Compound & Symmetry & Case & Functional & Result \\
\hline
NbPdTaTe₆ & Cm & - & rVV10 & average DOS within approximately ±0.2 eV of the Fermi level 0.307 states/eV per atom \\
PuGa2 & P6/mmm & +2.25% biaxial strain in the (11-20) plane & DFT (r2SCAN) & cell volume per atom 20.7 Å^3/atom \\
As₂S₂Se & R3m & (0001) biaxial strain, ε = +1% & r2SCAN+D3(BJ) & hole effective mass (harmonic mean over directions) 0.416 mₑ; strain energy 1.865 meV atom⁻¹; avg. in-plane stress (+ = tension) 1.452 GPa \\
Ga₂Hf₃ & P4/mbm & - & DFT (PBEsol) & cell volume per atom 18.7 Å^3/atom \\